At the r2SCAN+SOC level, TaRu₅Si₄ [P4/mmm, #123] (+1.5% biaxial strain parallel to (110)) (remark: doubtful) shows a strain energy of 6.798 meV/atom.
According to PBEsol, beta-mercury sulfide (+1% [001] uniaxial strain) has a strain energy of 0.139 meV/atom and a uniaxial stress σ (positive in tension) of 0.225 GPa.
According to MACE-MPA-0 (machine-learned potential), AgPbBr₃ [Pm, #6] (biaxially strained by +2.4% in the (001) plane, cell otherwise fixed) has a strain energy of 4.897 meV/atom and an avg. in-plane stress (+ = tension) of 0.766 GPa.
According to PBEsol, RbLiSnCl₆ [P312, #149] (biaxially strained by +1.6% in the (0001) plane, cell otherwise fixed) has a strain energy of 1.646 meV/atom and an avg. in-plane stress (+ = tension) of 0.535 GPa.
According to PBEsol, Mg4SeTe3 [I-42m] (+0.8% biaxial strain in the (001) plane) has a strain energy of 0.412 meV/atom and an avg. in-plane stress (+ = tension) of 0.266 GPa.
At the r2SCAN level, Ga₂SeTe₂ [Imm2, #44] (+2% biaxial strain parallel to (001)) shows a strain energy of 4.764 meV/atom and an avg. in-plane stress (+ = tension) of 1.216 GPa.
At the PET-OMAD-S (machine-learned potential) level, GaAl2N3 [P-3m1] (+1.2% shear strain between [0001] and [1-100]) shows a strain energy of 0.559 meV/atom and a σ_shear of 1.757 GPa.
At the r2SCAN level, Fr2AgAsCl6 [Fm-3m] (-1.2% biaxial strain in the (001) plane) shows a strain energy of 1.304 meV/atom and an avg. in-plane stress (+ = tension) of -0.629 GPa.
At the PBEsol level, open-framework Si (Si24) [Cmcm] (-1.6% uniaxial strain along [010]) shows a strain energy of 3.112 meV/atom and a uniaxial stress σ (positive in tension) of -2.849 GPa.
According to PET-OMat-S (machine-learned potential), ordered Mg₀.₂₅Cd₀.₇₅S₀.₅Se₀.₅ [R3m, #160] (+1% biaxial strain parallel to (0001)) has a strain energy of 1.609 meV/atom and an avg. in-plane stress (+ = tension) of 1.174 GPa.
At the PBEsol level, Cs2TlVSe4 [I-42m] (-2.25% uniaxial strain along [110]) shows a strain energy of 0.066 meV/atom and a uniaxial stress σ (positive in tension) of -0.029 GPa.
At the r2SCAN level, Ti4Ni4In2BiSb [I-4] (-1% biaxial strain in the (001) plane) shows a strain energy of 2.823 meV/atom and an avg. in-plane stress (+ = tension) of -2.628 GPa.
At the r2SCAN level, ordered Ta₀.₅Nb₀.₅SiC₂ [P3m1, #156] (biaxially strained by -4.5% in the (101̄0) plane, cell otherwise fixed) shows a strain energy of 87.01 meV/atom and an avg. in-plane stress (+ = tension) of -27.66 GPa.
According to PET-MAD-S 1.6 (machine-learned potential), MgCd₂S₂Se [I4̄m2, #119] (+2.4% biaxial strain parallel to (001)) has a strain energy of 3.914 meV/atom and an avg. in-plane stress (+ = tension) of 0.995 GPa.
At the PBEsol level, ScAl3N4 [Pm] (+2% biaxial strain in the (100) plane) shows a strain energy of 8.256 meV/atom and an avg. in-plane stress (+ = tension) of 5.695 GPa.
At the r2SCAN+D4 level, Ba₂Lu₂O₅ [P4/mmm, #123] (+1.5% biaxial strain parallel to (001)) shows a strain energy of 5.851 meV/atom and an avg. in-plane stress (+ = tension) of 3.624 GPa.